Within HSE06 on r2SCAN geometries, an O atom (bonded to 3 Ga; 2.88 Å from the defect) at interstitial H (charge -1; as H on metal; nearest metals Zn at 1.7 Å, Zn at 1.7 Å, Ga at 2.8 Å, Ga at 3.0 Å and Ga at 3.4 Å) in In-Ga-Zn oxide (amorphous, 1:3:2 metal atomic ratio) (remark: such values missed their lab check; a learned potential made the glass; usually not the lowest form at this charge) is found to have a ¹⁷O quadrupolar coupling constant C_Q of 6.44 MHz. Within ωB97M-V//ωB97X-D3(BJ), gaseous InMeF(dmp) (name: (3-dimethylaminopropyl)fluoro(methyl)indium) (remark: the ion is at best metastable) is found to have an In(5p) character of the attached electron's orbital in the anion's rearranged structure of 49 %, an In(5s) character of the attached electron's orbital in the anion's rearranged structure of 20 %, a C(2p) character of the attached electron's orbital in the anion's rearranged structure of 12 %, a C(2s) character of the attached electron's orbital in the anion's rearranged structure of 5 %, an attached-electron orbital fraction outside the space of occupied free-atom shells at the rearranged anion geometry of 6 % and an excess-electron orbital RMS radius, rearranged anion of 2.4 Å. a 2-atom W cluster on Si(100)-(2×1), with one NH2 and one H on each dimer, and every NH2 on the same side of the row (lowest form found, including any reaction with the surface) was studied in r2SCAN+rVV10 (remark: this method missed its lab check; may include a change of the surface itself; an atom lies within the surface; it reacts with the surface, and a lower structure may well be missing), where its E/atom above the bulk metal equals 3.10 eV and its E_b = (E_slab + n E_atom − E_cluster/slab)/n equals 5.26 eV. Within DFT-PBEsol, wurtzite ZnO with Mg on 75% of the cation sites (stress-free, one quasi-random Mg36Zn12O48 cell, single domain) (remark: the same calculation in r2SCAN+rVV10 missed its lab check) is found to have a piezoelectric coefficient d33 of 25.6 pm/V, a piezoelectric coefficient d31 of -10.6 pm/V, a piezoelectric coefficient d15 of -8.4 pm/V and a clamped-film piezoelectric coefficient d33,f along c of 11.61 pm/V.